PBEsol gives Rh4Ga3Sn2 in R-3m a density ρ of 9.98 g/cm3 and a Fermi-level density of states of 0.16 per eV per atom. PBEsol predicts that TmNi2Ge2 in I4/mmm has a density ρ of 9.37 g/cm3 and a Fermi-level density of states of 0.63 per eV per atom. r2SCAN gives the (0001) surface of W2CO2 in P-6m2 a γ_surf of 10.3 J/m^2. r2SCAN predicts that Tb2W2C3 in C2/m has a volume per atom of 15 Å3/atom. r2SCAN+rVV10 gives the (001) surface of Hf2Bi in C2/m an electron work function of 3.8 eV. r2SCAN+rVV10 predicts that InAlF6 in R-3 has a density ρ of 4.44 g/cm3, a formation energy with respect to competing phases of 2 meV atom⁻¹ and an energy of cohesion of 4.84 eV per atom. r2SCAN predicts that BaSi2P2ON6 in Pmn21 has a density ρ of 4.04 g/cm3, a formation energy with respect to competing phases of 38 meV atom⁻¹ and an energy of cohesion of 5.48 eV per atom. PBE gives the (111) surface of RhSi2 in Fm-3m a γ_surf of 1.0 J/m^2. r2SCAN+rVV10 predicts that the (105) surface of ThNTe in I4/mmm has an electron work function of 4.8 eV. r2SCAN predicts that LaRu2B2 in Fddd has a volume per atom of 15 Å3/atom. PET-MAD predicts that the (210) surface of LuRhIn in Pnma has an adsorption energy of intact CH4 from a machine-learned potential, with geometries optimized by the same potential of -0.27 eV and a co-adsorption energy of neighbouring CH4 fragments from a machine-learning interatomic potential at its own optimised geometries of 0.09 eV. BEEF-vdW gives KNa2Sc2O4F in R-3m a density ρ of 3.28 g/cm3. r2SCAN predicts that FeAl2 in Fm-3m has a magnetic moment per atom of 0.0 Bohr magnetons per atom. VASP (PBEsol with hybrid band edges) gives WSe2 grown in a hydrogen ambient (10^−3.5 bar, 900 °C, anion share 0.3) with Nb at a doping level of 10^19.6 cm⁻³ and given a post-growth anneal at 425 °C (remark: an upper limit) a log₁₀(compensating charge density/cm⁻³) of 12. r2SCAN gives Ra5Sc4O11 in Pc (spin-unpolarized) a volume per atom of 18 Å3/atom. r2SCAN gives ZrO2: monoclinic ZrO2 with 2 N and 3 H added, in charge state +1, structure 8343ca an energy relative to the initial configuration of -1.44 eV. r2SCAN gives Nd4O4Se3 in Amm2 a bulk modulus B of 88 GPa. r2SCAN+rVV10 gives Ca(OH)I in Pnma an energy gain upon hole self-trapping of 0.30 eV and a hole polaron level above the VBM of 1.35 eV. r2SCAN predicts that LiCl·H2O in Amm2 has a magnetic moment per atom of 0.0 Bohr magnetons per atom. Our DFT code (PBEsol) predicts that Si: silicon with 3 N added, in charge state +1, structure 6054a8 has an energy relative to the initial configuration of -3.09 eV. HSE (33% exact exchange) defect energies with mass action predicts that a solid solution of 10 mol% CuI in CuBr, Li-doped at a level of 10^17.9 cm⁻³, after growth at 200 °C with anion share 0.95 has a log₁₀ of the free-hole density n_h in cm⁻³ of 18.98, a log₁₀(compensating charge density/cm⁻³) of 12.05, a log10 concentration at the solubility limit (at./cm³) of 21.49 and a dopant chemical potential relative to saturation of -0.337 eV. PBE gives Ca2La7In3N3 in Cmmm a density ρ of 5.97 g/cm3, a formation energy with respect to competing phases of -2 meV atom⁻¹, an energy of cohesion of 4.58 eV per atom and a Fermi-level density of states of 0.52 per eV per atom. Our DFT code (PBEsol) predicts that SiC: 4H-SiC with 3 C and 1 H added, and 1 Si removed, in charge state +1, structure d67474 has an energy relative to the initial configuration of -9.03 eV. r2SCAN predicts that RaBa3Cu2Si2 in Pmmn (spin-unpolarized) has a density ρ of 5.43 g/cm3, an energy of cohesion of 3.35 eV per atom and a Fermi-level density of states of 0.485 per eV per atom. Our DFT code (r2SCAN) predicts that AlSb grown in a hydrogen ambient (10^−1 bar, 450 °C, anion share 0.5) with Mg at a doping level of 10^17.6 cm⁻³ and given a post-growth anneal at 450 °C (remark: an upper limit) has a log₁₀(compensating charge density/cm⁻³) of 12. r2SCAN gives SrSm4S5F5 in I4/mmm a formation energy per atom of -3.3 eV per atom. VASP (PBEsol) gives Al-doped Si with a dopant concentration of 4×10¹⁴/cm³ and +0.4% strain (remark: the next with an even envelope) a level spacing ΔE (ground to next level) of 27.0 meV. r2SCAN predicts that CaNi3Cu2 in P6/mmm has a density ρ of 6.90 g/cm3, a formation energy with respect to competing phases of 11 meV atom⁻¹, an energy of cohesion of 4.06 eV per atom and a Fermi-level density of states of 0.71 per eV per atom. r2SCAN+rVV10 gives CuAu-ordered Ga2AsP a magnetic moment per atom of 0.0 Bohr magnetons per atom. r2SCAN predicts that ZnBeS2 in Pmc21 has a bulk modulus B of 87 GPa. vdW-DF3-opt2 gives SrHI in P4/nmm a formation energy per atom of -1.3 eV per atom. HSE06 predicts that RbSbF6 in R-3 has a calculated band gap of 7.8 eV.